Calculated properties

At the r2SCAN+SOC level, a neutral missing zirconium atom in Al$_{5}$ZrSc$_{2}$ (I4/mmm) (32-atom host supercell) shows an electronic density of states near the Fermi level (within about 0.4 eV) of 0.490 states/eV per atom.
According to r²SCAN, Zn$_{2}$CdSe$_{2}$Te (11$\bar{2}$0) (P3m1) (4.2-Å-thick slab) has an EA of 3.27 eV.
According to r²SCAN, tungsten on the yttrium site in yttrium hexaboride (YB$_{6}$) (Pm$\bar{3}$m) (1 in every 4 substituted) has an electronic density of states near the Fermi level (within about 0.4 eV) of 0.173 states/eV per atom.
According to HISS, Hf$_{3}$Se (110) (Cmcm) (10.1-Å-thick slab) (remark: doubtful: it includes the strain energy of another functional's geometry) has a surface energy per unit area of 1.81 J m⁻².
At the GGA-PBEsol level, silver on the titanium site in B2 CoTi (Ag doping level: 6.25%) shows an electronic density of states near the Fermi level (within about 0.4 eV) of 1.041 states/eV per atom, a spin polarization near E$_{F}$ of 9.35 %, a net spin magnetic moment per cell of 7.19 μ_B and a largest local spin magnetic moment μ$_{spin}$ of 0.689 μ_B.
At the r2SCAN+rVV10 level, a 2D slab of Mo$_{2}$WO$_{8}$ (P$\bar{3}$m1) (layer count 2) shows an electronic density of states near the Fermi level (within about 0.2 eV) of 0.253 states/eV per atom.
According to GGA-PBEsol, titanium on the bismuth site in Bi$_{2}$SrO$_{6}$ (P$\bar{3}$1m) (1 in every 6 substituted) has a net spin magnetic moment per cell of 1 μ_B and a largest local spin magnetic moment μ$_{spin}$ of 0.143 μ_B.
According to WC, double perovskite ZrLa$_{2}$MgO$_{6}$ (010) (5.8-Å-thick slab) has an ionization potential of 4.97 eV.